Simulation summary

1. loss of one Br atom from adsorbed MoBr4 to the Mo(110) surface, leaving MoBr3* and Br*, at a C2H5 precoverage of 3.6 per nm², 1.12 nm² cell: RPBE//rev-vdW-DF2 (remark: an adsorbed state may be short-lived; the saddle has no imaginary mode on a rigid slab; an earlier saddle may be higher; further bonds break past the saddle) reaction barrier measured from the adsorbed reactant 0.15 eV
2. H2* → 2 H* on the (111) facet of NiSi, Ni/Si-terminated and precovered with 6.9 Cl per nm², 1.16 nm² cell: RPBE//rev-vdW-DF2 (remark: DFT didn't follow the whole path) reaction barrier measured from the adsorbed reactant 0.80 eV, E_TS relative to the gas-phase reactant 0.82 eV
3. splitting of adsorbed CoCl2 into adsorbed CoCl and one chlorine adatom on Si-terminated CoSi2(111) with silicon predeposited at an areal density of 16.1 atoms/nm², 1.12 nm² cell: rev-vdW-DF2 (remark: this method missed its lab check on clean surfaces' barriers; it may split as it lands) reaction barrier measured from the adsorbed reactant 0.78 eV
4. reaction Ir(CH2CHCHCH2)(Cp)* → Ir(CH2CHCHCH2)* + (Cp)* on Ir(111) precovered with 7.4 O per nm², 1.61 nm² cell: r²SCAN+rVV10//rev-vdW-DF2 (remark: the same calculation in rev-vdW-DF2 missed its lab check on clean surfaces' barriers; DFT didn't follow the whole path) reaction barrier measured from the adsorbed reactant 1.36 eV
5. the reaction AlH(CH3)2* → AlH(CH3)* + CH3* on Al-terminated Al3Ta(110) precovered with 17.2 Al per nm², 1.4 nm² cell: optB88-vdW//rev-vdW-DF2 (remark: the same calculation in rev-vdW-DF2 missed its lab check on clean surfaces' barriers; the barrier may be too high, as the path starts above the reactants' lowest state) reaction barrier measured from the adsorbed reactant 0.47 eV, E_TS relative to the gas-phase reactant -0.74 eV, transition-state energy relative to that on the clean surface, both referenced to the gas phase 0.38 eV
6. Rh(acac)(a) → Rh(CH3C(O)CHC(CH2)O)(a) + H(a) over Rh(100), acac: acetylacetonate: optB88-vdW//rev-vdW-DF2 (remark: the same calculation in rev-vdW-DF2 missed its lab check) reaction barrier measured from the adsorbed reactant 0.32 eV
7. reaction RuCp2* → Ru(cyclo[CCHCHCHCH])(Cp)* + H* on Ru(10-15) precovered with 1.8 (Cp) per nm², 1.69 nm² cell: r²SCAN+rVV10//rev-vdW-DF2 (remark: the same calculation in rev-vdW-DF2 missed its lab check on clean surfaces' barriers; an adsorbate's ring lies on the surface, and has nearly left its metal) reaction barrier measured from the adsorbed reactant 0.39 eV
8. the reaction Ti(CH3)Cl3* → Ti(CH2)Cl3* + H* on Al-terminated Al3Ti(110) precovered with 17.1 H per nm², 1.4 nm² cell: r²SCAN+rVV10//rev-vdW-DF2 (remark: the same calculation in rev-vdW-DF2 missed its lab check on clean surfaces' barriers; the search may have missed a lower arrangement of the layer; a lower path may have been missed) reaction barrier measured from the adsorbed reactant 1.24 eV
9. reaction Co(iPr-amd)2* → Co(CH3CH(CH2)NC(CH3)NCH(CH3)CH3)(iPr-amd)* + H* on Co/Si-terminated CoSi(100) precovered with 20.5 Co per nm², 1.56 nm² cell, iPr-amd: N,N'-diisopropylacetamidinate: RPBE//rev-vdW-DF2 (remark: may include the slab's own magnetism; may be bound too weakly, as this method favours another spin) reaction barrier measured from the adsorbed reactant 0.84 eV, E_TS relative to the gas-phase reactant 0.35 eV
10. the reaction CH3CH2CH2CH* → CH3CH2CH2C* + H* on Pt(111): r²SCAN+rVV10//rev-vdW-DF2 (remark: the same calculation in rev-vdW-DF2 missed its lab check) reaction barrier measured from the adsorbed reactant 0.10 eV
11. Si2Cl6* → 2 SiCl3* on Si-terminated C54 TiSi2(111) with 1.7 C6H6/nm² preadsorbed, 1.82 nm² cell: r²SCAN+rVV10//rev-vdW-DF2 (remark: the same calculation in rev-vdW-DF2 missed its lab check on clean surfaces' barriers; only an estimate, as no saddle converged) reaction barrier measured from the adsorbed reactant 0.75 eV, E_TS relative to the gas-phase reactant 0.08 eV
12. the reaction ScCp2Cl* → ScCpCl* + (Cp)* on Al/Sc-terminated Al3Sc(111) precovered with 15.3 Al per nm², 2.03 nm² cell: RPBE//rev-vdW-DF2 (remark: the surface itself rearranges; the layer rearranges into a higher form than its reference, and a lower one may exist; only an estimate, as no saddle converged; DFT didn't follow the whole path) reaction barrier measured from the adsorbed reactant 1.35 eV, E_TS relative to the gas-phase reactant 0.86 eV